Q: What does DFT (PBEsol) give for S on Ni's site in Ni (space group Fm-3m) (remark: the same calculation in RPBE missed its lab check)?
A: The lowest principal value of the elastic dipole (positive if it expands the crystal) is 1.3 eV, the middle principal value of the elastic dipole (positive if it expands the crystal) is 1.3 eV and the highest principal value of the elastic dipole (positive if it expands the crystal) is 1.8 eV.

Task: estimate the HSE06 hybrid DFT result for the complex formed by a nitrogen-for-oxygen substitution and a copper-for-zinc substitution in B4 zinc oxide (charge -1, spin 1/2, about C3v symmetry, nucleus: Cu with 1 N at 1.87 Å and 3 O at 2.04 Å, part of the defect and with the most spin) (remark: transition-metal guests' couplings missed their lab check; much of the isotropic part may be the PAW potential's error; the orbital term is left out, and may be large).
Answer: principal ⁶³Cu hyperfine value (smallest in size) -276 MHz, principal ⁶³Cu hyperfine value (middle in size) -276 MHz, principal ⁶³Cu hyperfine value (largest in size) 569 MHz and core-polarization part of the isotropic ⁶³Cu hyperfine coupling -195 MHz